Calculated properties

Rb3NaLuTaO6 (C2) by r2SCANh → calculated smallest direct gap 5.19 eV, calculated density 6.54 g/cm³, energy above the lowest-energy combination of other phases 61 meV per atom
HfTiO4 (Pnc2) by r²SCAN → calculated smallest direct gap 3.61 eV
orthorhombic Ba2CuO3 (Immm) by r2SCANh → calculated smallest direct gap 2.41 eV, calculated E_g^SOC 2.19 eV, calculated density 6.31 g/cm³, energy above the lowest-energy combination of other phases -19 meV per atom
NaBi4Mg2O4F9 (Cmc21) by HSE → calculated smallest direct gap 4.51 eV, calculated density 7.07 g/cm³, energy above the lowest-energy combination of other phases -1 meV per atom